Calculations on Ce<sub>Al</sub> in Al<sub>7</sub>BN<sub>8</sub> (Cm) (alloy with ordered site occupancy, 4b crystallographic site with 4 adjacent nitrogen atoms, 1.90 Å away on average) with r²SCAN with HSE06 band edges (remark: such peaks were too low in GaN; not checked against measurements) yield an emission maximum assuming radiative hole capture by a center of charge 0 of 2.19 eV.
Calculations on Pt<sub>i</sub> in AlSb with r²SCAN+rVV10 with HSE06 band edges (remark: a lower state may be missing; such peaks were too low in GaN) yield an emission maximum assuming radiative hole capture by a center of charge -2 of 1.24 eV.
Calculations on Mo<sub>Zn</sub> in MgZn<sub>3</sub>Se<sub>4</sub> (P-43m) (atomically ordered alloy) with r²SCAN with HSE06 band edges (remark: such peaks were too low in GaN) yield a PL band maximum ħω_max for radiative capture of a CBM electron in charge state +2 of 1.28 eV.
Calculations on interstitial Ti in MgZn7Se8 (F-43m) (an ordered alloy) with r²SCAN with HSE06 band edges (remark: a lower state may be missing; such peaks were too low in GaN) yield an emission maximum assuming radiative hole capture by a center of charge +1 of 1.19 eV.
Calculations on Mo<sub>Ba</sub> in rhombohedral BaTiO<sub>3</sub> with r²SCAN with HSE06 band edges (remark: a charge may not be stable; such peaks were too low in GaN) yield an emission maximum assuming radiative hole capture by a center of charge +3 of 1.18 eV.
With r²SCAN+rVV10 with HSE06 band edges, we obtain for Ti<sub>Ga</sub> in GaAlSb<sub>2</sub> (P-4m2) (atomically ordered alloy) (remark: such peaks were too low in GaN; this method missed its lab check on levels) a PL band maximum ħω_max for radiative capture of a CBM electron in charge state +1 of 0.74 eV.
With r²SCAN with HSE06 band edges + a polaron self-interaction correction, we obtain for Gd<sub>Sc</sub> in ScAl<sub>7</sub>N<sub>8</sub> (Cm) (atomically ordered alloy) (remark: such peaks were too low in GaN) a PL band maximum ħω_max for radiative capture of a CBM electron in charge state +1 of 3.75 eV.
Calculations on Sb<sub>Al</sub> in GaAl<sub>3</sub>P<sub>4</sub> (P-43m) (atomically ordered alloy) with r²SCAN with HSE06 band edges (remark: such peaks were too low in GaN) yield an emission maximum assuming radiative hole capture by a center of charge +1 of 0.96 eV.